compound, symmetry, theory, average volume per atom [Å³ per atom]
BeMnAl2O6, No. 14, HSE06, 8
PdZrF8, No. 7, r²SCAN+rVV10, 12
ZrP2S6, No. 84, r2SCAN, 25
TiCo7, No. 225, r2SCAN, 11